First-principles data

formula	symmetry	system	method	remark	formation energy [eV]
Mo9Pt2Ag	P2/m, no. 10	Ag(Pt)⁰ center, 24-atom cell, from the pure elements	HSE06	doubtful: it includes the strain energy of another functional's geometry	2.28